Task: estimate the PBEsol result for the (100) surface plane of GeS3Sc4 [No. 139] (thickness t = 13.1 Å).
Answer: surface energy per unit area 0.73 J/m²

Task: estimate the HSE06 result for the (100) surface of Ga2AlNP2 [I-4m2] (3.6 Å film).
Answer: surface energy per unit area 0.61 J/m²

Task: estimate the r2SCAN+SOC result for the (100) surface plane of ordered Ta0.125Nb0.875 [No. 139] (thickness t = 11.6 Å) (remark: doubtful: it includes the strain energy of another functional's geometry).
Answer: surface energy per unit area 2.28 J/m²

Q: What does PBEsol give for the (010) surface plane of FLuO3Se [No. 11] (thickness t = 3.4 Å)?
A: The surface energy per unit area is 0.56 J/m².

Task: estimate the HSE06 result for the (100) surface plane of Ni2ScZr2 [No. 127] (thickness t = 7.3 Å) (remark: doubtful: it includes the strain energy of another functional's geometry).
Answer: surface energy per unit area 1.71 J/m²

Q: What does EAM (force field) give for the (101) surface plane of CoNi5 [No. 123] (thickness t = 4.8 Å)?
A: The surface energy per unit area is 2.08 J/m².

Task: estimate the PET-OMat-S (machine-learned potential) result for the (010) surface plane of Al7Ga2W2 [No. 12] (thickness t = 12.2 Å).
Answer: surface energy per unit area 1.20 J/m²

Q: What does r2SCAN give for the (100) surface plane of OSU [No. 129] (thickness t = 3.7 Å)?
A: The surface energy per unit area is 0.47 J/m².